Computed values

Calculations on BaTiF₆ (112̄0) (R3̄m) with a BeO (112̄0) (P6₃mc) overlayer with r²SCAN+rVV10 with HSE06 band edges yield a valence-band edge of BeO above that of BaTiF₆ of 2.85 eV and a conduction-band edge of BeO above that of BaTiF₆ of 5.81 eV.

With r²SCAN+rVV10, we obtain for R-3c AlF3(0001) on C2/c SnNb2O6(001) a work of separation of 1.32 J m-2, a shortest interatomic distance across the interface of 1.73 Å and an interface dipole Δ of 2.61 eV.

Calculations on a film of Cu (111) (Fm3̄m) on SnSe (100) (Pnma) with r²SCAN+rVV10 with HSE06 band edges (remark: this method failed a lab check: a barrier's change between two metals on one substrate) yield a Schottky barrier height for electrons of 0.270 eV and a Schottky barrier height for holes of 0.713 eV.

Calculations on R-3m RbLaO2(10-14) on P63/mmc WS2(0001), fit 2 with r²SCAN+rVV10 yield a work of separation of 0.395 J m-2, a shortest interatomic distance across the interface of 3.29 Å and an interface dipole Δ of -0.786 eV.

Calculations on Cu₂CdSnS₄ (001) (I4̄2m) with an InGaP₂ (001) (P4̄m2) [zincblende (100)] overlayer with r²SCAN+rVV10 with HSE06 band edges yield a valence-band edge of InGaP₂ above that of Cu₂CdSnS₄ of 0.962 eV and a conduction-band edge of InGaP₂ above that of Cu₂CdSnS₄ of 1.67 eV.

Calculations on SiTe (silicon monotelluride) (space group Cmc2₁, no. 36) with r²SCAN+rVV10 yield a density of 4.51 g/cc, an E_compound − E_competing phases of 58 meV atom⁻¹ and an energy of cohesion of 3.68 eV atom⁻¹.

With r²SCAN+rVV10, we obtain for TlI (010) (Cmcm) grown on Si (111) (Fd3̄m), coincidence cell 2 a shortest interatomic distance across the interface of 2.61 Å.

Calculations on Pt (100) (Fm3̄m) grown on HoS (100) (Fm3̄m), coincidence cell 2 with r²SCAN+rVV10 yield a work of separation of 3.56 J m-2, a shortest interatomic distance across the interface of 2.60 Å and a V_CPD of 3.53 eV.